Crystal & System & Theory & Remark & Segregation energy relative to a substitutional site in bulk Ru (negative = favorable segregation) [eV] \\
\hline
Ag in hcp Ru at the symmetric tilt grain boundary with boundary plane (11$\bar{2}$1) and rotation axis [1$\bar{1}$00] & substitutional for Ru in the GB plane, 0.84 nm² per solute & DFT-r2SCAN & this method missed its lab check & -0.43 \\